DFT results

| Formula | System | Functional | Result |
|---|---|---|---|
| the reactant complex of the gas-phase ligand exchange Sc(N(CH3)2)3 + SiH2Cl2 → Sc(N(CH3)2)2Cl + SiH2ClN(CH3)2 | singlet | ωB97X-D3(BJ) | d(Sc–N) for the bond broken by the reaction 2.21 Å; scandium-nitrogen bond order from Mayer analysis for the bond that the reaction breaks 0.38; d(Si–Cl) for the bond broken by the reaction 2.10 Å; silicon-chlorine bond order from Mayer analysis for the bond that the reaction breaks 1.09; scandium–chlorine distance for the bond that the reaction forms 3.98 Å; Sc-Cl Mayer bond order (bond formed by the reaction) 0.04 |
| second transition state in the aqueous cleavage of the Sc-N bond of Sc(OH)2(H2O)-NHSc(OH)2(H2O) (a cluster model of ScN) by H2O2 (keeping its O-O bond) | 3 further explicit waters, etchant at 1 mol/L, a path on which the metal first binds the new group; at this point: Sc-N breaks and H transfer | B3LYP-D4/C-PCM | Sc(central)–N(leaving) bond length 2.855 Å; abs(ν_imag) 188 cm-1 |
| intermediate of the Sc(OH)₂(H₂O)-NHSc(OH)₂(H₂O) + H₃PO₄ reaction (ScN cluster model, Sc–N cleavage, in water) | 3 further explicit waters, etchant at 1 mol/L, a path on which the metal first binds the new group; at this point: with the bond whole and a new group other than water on the metal | B3LYP-D4/C-PCM | Sc(central)–N(leaving) bond length 2.185 Å |
| isolated-molecule (gas-phase) reaction Sc(N(CH₃)₂)3 + HBr → Sc(N(CH₃)₂)2Br + HN(CH₃)₂ | - | ωB97X-D3(BJ) | Sc–N bond distance (reacting bond, first reactant) 2.00 Å; Mayer bond order of the reacting Sc-N bond in the first reactant 0.88; Hirshfeld atomic charge on scandium in reactant 1 0.68 e; d(H–Br) of the reacting bond in the second reactant 1.42 Å; BO_Mayer(H–Br) of the reacting bond in reactant 2 0.99 |